Computed values

PBEsol on HSE06 geometries run on wurtzite aluminum nitride in No. 186, Zr(Al)–Ca(Al) pair, charge +1, spin 1/2, about C1 symmetry, nucleus: Al with 4 N at 1.85 to 1.90 Å, 1.9 Å from the atom with the most spin, the higher in isotropic coupling's size of 2 such finished: e²qQ/h of ²⁷Al = 5.21 MHz, N↑ − N↓ in the atom's Voronoi cell = -0.002 electrons
HSE06 hybrid DFT run on sapphire (alumina), Hᵢ–Zr(Al) pair, charge -2, spin 1, about C3 symmetry, nucleus: Al with 6 O at 1.81 to 1.99 Å, 3.64 Å from the atom with the most spin, mean of 3 alike finished: e²qQ/h of ²⁷Al = -4.91 MHz, EFG asymmetry parameter η = 0.52, N↑ − N↓ in the atom's Voronoi cell = 0.003 electrons, Ns↑ − Ns↓ in the atom's PAW sphere = 0.002 electrons, local p-channel spin population (PAW-sphere projection) = 0.001 electrons